## Li4Sc2Si2O9 (P1), wavelength: 1064
crystal optics for second-harmonic generation (r²SCAN's bands, shifted to HSE06's gap) results
birefringent walk-off at the best phase-matching orientation for a 1064 nm pump: 1.4 °
double refraction for 1064 nm light: 0.051
short-wavelength phase-matching limit of the SHG output: 311 nm

## TlV3O8 (Pc), wavelength: 1064
crystal optics for second-harmonic generation (r²SCAN's bands, shifted to HSE06's gap) results
birefringent walk-off at the best phase-matching orientation for a 1064 nm pump: 11.5 °
double refraction for 1064 nm light: 0.332
short-wavelength phase-matching limit of the SHG output: 448 nm

## Pb(IO3)F (Pm), wavelength: 1064
crystal optics for second-harmonic generation (r²SCAN's bands, shifted to HSE06's gap) results
birefringent walk-off at the best phase-matching orientation for a 1064 nm pump: 6.9 °
double refraction for 1064 nm light: 0.216
short-wavelength phase-matching limit of the SHG output: 264 nm

## SrTeO3 (P1), wavelength: 1064
crystal optics for second-harmonic generation (r²SCAN's bands, shifted to HSE06's gap) results
birefringent walk-off at the best phase-matching orientation for a 1064 nm pump: 1.0 °
double refraction for 1064 nm light: 0.060
short-wavelength phase-matching limit of the SHG output: 428 nm

## ordered Sc0.5Al0.5N (P3m1), wavelength: 1064
crystal optics for second-harmonic generation (r²SCAN+rVV10's bands, shifted to HSE06's gap) results
birefringent walk-off at the best phase-matching orientation for a 1064 nm pump: 4.0 °
double refraction for 1064 nm light: 0.151
short-wavelength phase-matching limit of the SHG output: 374 nm

## Li2SiO3 (Cmc2_1), wavelength: 1064
crystal optics for second-harmonic generation (r²SCAN's bands, shifted to HSE06's gap) results
birefringent walk-off at the best phase-matching orientation for a 1064 nm pump: 0.7 °
double refraction for 1064 nm light: 0.021
short-wavelength phase-matching limit of the SHG output: 384 nm

## CsSbAsF7 (P1), wavelength: 1064
crystal optics for second-harmonic generation (r²SCAN's bands, shifted to HSE06's gap) results
birefringent walk-off at the best phase-matching orientation for a 1064 nm pump: 3.2 °
double refraction for 1064 nm light: 0.095
short-wavelength phase-matching limit of the SHG output: 256 nm

## Li2WO3(TeO3) (R3), wavelength: 1064
crystal optics for second-harmonic generation (r²SCAN's bands, shifted to HSE06's gap) results
birefringent walk-off at the best phase-matching orientation for a 1064 nm pump: 3.7 °
double refraction for 1064 nm light: 0.110
short-wavelength phase-matching limit of the SHG output: 360 nm